Simulation summary

With scalar-relativistic r²SCAN, we obtain for the Ni–Cd pair (neutral atoms, isolated) (lowest electronic state found, interaction energy divided by the bare nuclear Coulomb repulsion) (remark: not checked against measurements) a screening function of the repulsive pair potential at 1.3 Å of 0.00258, a screening function of the repulsive pair potential at 1.4 Å of 0.00176, a screening function of the repulsive pair potential at 1.5 Å of 0.00118, a screening function of the repulsive pair potential at 1.6 Å of 0.000787, a screening function of the repulsive pair potential at 1.8 Å of 0.000326 and a screening function of the repulsive pair potential at 2 Å of 7.56e-05.
Calculations on the Ne–In pair (neutral atoms, isolated) (lowest electronic state found, interaction energy divided by the bare nuclear Coulomb repulsion) with scalar-relativistic r²SCAN (remark: not checked against measurements) yield a screening function of the repulsive pair potential at 0.2 Å of 0.255, a screening function of the repulsive pair potential at 0.25 Å of 0.196, a screening function of the repulsive pair potential at 0.3 Å of 0.155, a screening function of the repulsive pair potential at 0.35 Å of 0.126, a screening function of the repulsive pair potential at 0.4 Å of 0.103 and a screening function of the repulsive pair potential at 0.45 Å of 0.0845.
With scalar-relativistic r²SCAN, we obtain for the Cr–Co pair (neutral atoms, isolated) (lowest electronic state found, interaction energy divided by the bare nuclear Coulomb repulsion) (remark: not checked against measurements; r2SCAN's free Co atom has a configuration that isn't the lowest in CCSD(T)) a screening function of the repulsive pair potential at 0.8 Å of 0.0145, a screening function of the repulsive pair potential at 0.9 Å of 0.00948, a screening function of the repulsive pair potential at 1 Å of 0.00605, a screening function of the repulsive pair potential at 1.1 Å of 0.00374, a screening function of the repulsive pair potential at 1.2 Å of 0.00223 and a screening function of the repulsive pair potential at 1.3 Å of 0.00131.
With scalar-relativistic r²SCAN, we obtain for the Sr–Cs pair (neutral atoms, isolated) (lowest electronic state found, interaction energy divided by the bare nuclear Coulomb repulsion) (remark: not checked against measurements) a screening function of the repulsive pair potential at 3.75 Å of 2.69e-05, a screening function of the repulsive pair potential at 4 Å of 1.48e-06 and a screening function of the repulsive pair potential at 4.4 Å of -2.52e-05.